First-principles data

At the GGA-PBE level, Hf1 Se8 Ti1 Zr2 (I-42m) shows an energy of formation of -1.02 eV/atom.
At the Stillinger-Weber (force field) level, S2 Se1 Zn3 (P3m1) shows a volume of 20.8 Å³/atom.
At the GGA-PBEsol level, Ba1 Cl1 P1 Sn1 (R3m) shows a bulk modulus of 25 GPa.
According to optB88-vdW, Mo2 S3 Se1 (P2_1/m) (under uniaxial strain of +1.5% in the [010] direction, other dimensions fixed) has a hole mass (harmonic mean over directions) of 0.741 m_e.